First-principles data

Q: What does r²SCAN give for Ru2Zr3Sc2 (C2/m)?
A: The permittivity at 633 nm (ε1) is 0.92 and the permittivity at 633 nm (ε2) is 20.

Task: estimate the r2SCAN+rVV10 result for Bi4Sc5 (I4/m).
Answer: volume 29.5 Å³/atom

Q: What does r2SCAN+rVV10 give for C4H4CoN2O10V4 (P21/m)?
A: The mean Bader charge (Co) is 1.49 e, the mean Bader charge (V) is 2.22 e, the mean Bader charge (C) is 0.58 e, the mean Bader charge (O) is -1.05 e, the mean Bader charge (N) is -1.31 e and the mean Bader charge (H) is 0.12 e.

Q: What does r²SCAN give for Pt5Rh5W2 (C2/m)?
A: The mean interband ε2 from 800 to 2500 nm is 78.

Task: estimate the r2SCAN+U result for CrBiBO5 (C2/c).
Answer: mean Bader basin volume (Bi) 15.9 Å³, mean Bader basin volume (Cr) 6.9 Å³, mean Bader basin volume (B) 1.3 Å³ and mean Bader basin volume (O) 11.7 Å³

Q: What does r²SCAN give for BiIn5Mg6 (Immm)?
A: The wavelength (dip in reflectance) is 740 nm and the reflectance (dip in reflectance) is 75 %.

Task: estimate the r2SCAN+rVV10 result for C7H7BrN2O (P-1).
Answer: elastic constant (C11) 20.6 GPa, elastic constant (C12) 8.1 GPa, elastic constant (C13) 8.8 GPa, elastic constant (C22) 36.6 GPa, elastic constant (C23) 12.6 GPa and elastic constant (C33) 20.2 GPa

Q: What does r2SCAN+rVV10 give for Rb6AuH2Cl3 (C2/m)?
A: The electrons per atom (filled shells, Rb 4p) is 6.0, the band centre from the valence band top (filled shells, Rb 4p) is -10.28 eV, the electrons per atom (filled shells, Au 5d) is 10, the band centre from the valence band top (filled shells, Au 5d) is -1.76 eV, the electrons per atom (filled shells, H 1s) is 1.6 and the band centre from the valence band top (filled shells, H 1s) is -0.11 eV.

Q: What does r²SCAN give for Ti4Mo2Ge3C3 (C2/c)?
A: The states at the Fermi level is 0.48 per eV per atom.

Q: What does HSE06 give for Pu3CdRb2O12 (P1)?
A: The calculated least direct gap is 2.40 eV.

Task: estimate the r2SCAN+rVV10 result for RuBr2Cl2 (Cmmm).
Answer: electron density of states mass 3.5 m_e, effective density of conduction states at 300 K 1.6e+20 per cm³, distance to the next conduction band of its spin 0.03 eV, hole mass 1.7 m_e, hole density of states mass 4.1 m_e and effective density of valence states at 300 K 2.1e+20 per cm³

Q: What does r2SCAN+U give for Cr2Zn2O7 (C2/c)?
A: The electrons per atom (filled shells, Zn 3d) is 9.9, the band centre from the Fermi level (filled shells, Zn 3d) is -5.95 eV, the electrons per atom (filled shells, Cr 3d) is 3.9, the band centre from the Fermi level (filled shells, Cr 3d) is -4.95 eV, the electrons per atom (filled shells, O 2p) is 4.9 and the band centre from the Fermi level (filled shells, O 2p) is -4.41 eV.